First-principles data

InGa$_4$Al in C2/m was studied in DFT-r2SCAN (remark: doubtful), where its D(E) averaged from about 0.2 eV below to about 0.2 eV above E$_F$ equals 0.367 states/eV per atom. Within DFT-PBEsol, a (100) slab of NbMoO$_4$ in I$\bar{4}$m2 (4.0 Å thin film) is found to have a D(E) averaged from about 0.2 eV below to about 0.2 eV above E$_F$ of 0.543 states/eV per atom. La$_6$AlTe$_2$ in P$\bar{6}$2m was studied in r2SCAN+D3(BJ)-ATM, where its E$_{form}$ equals -0.89 eV/atom. Within mBEEF, Ba$_6$Mg$_6$AsP$_5$H$_6$ in P31m is found to have a harmonic mean of the directional hole effective masses of 0.713 mₑ and a mixing energy relative to BaMgAsH and BaMgPH in the P3m1 structure of 0.359 meV atom⁻¹. Within DFT-PBEsol, MgRh4Ge6 in I-42m is found to have an elastic constant C$_{33}$ of 263.6 GPa, an elastic constant C$_{44}$ of 71.70 GPa, a ν (Hill average) of 0.297, an aggregate compressional wave velocity V$_P$ of 5.517 km s⁻¹, a v$_t$ (polycrystal) of 2.966 km s⁻¹ and a Debye temperature from elastic constants of 384.4 K. A neutral Sn interstitial in CdSnCl$_6$ in R$\bar{3}$ (calculated in a cell of 32 atoms) was studied in DFT-r2SCAN (remark: doubtful: the result may have an error that comes from the set-up or the analysis), where its maximum atomic displacement in the host lattice equals 2.668 Å. A neutral Cd antisite on the Zn site (site 1 of 3) in Cd$_4$HgZn$_3$Se$_8$ in Cm (calculated in a cell of 32 atoms) was studied in DFT-HSE06, where its calculated largest eigenvalue gap in the neighborhood of the Fermi level equals 1.353 eV and its calculated occupied-unoccupied gap equals 1.353 eV. Within DFT-r2SCAN, the (11-20) surface of Pd2Te3 in R-3 (10.6 Å film) is found to have an E$_{vac}$ − E$_F$ of 5.04 eV.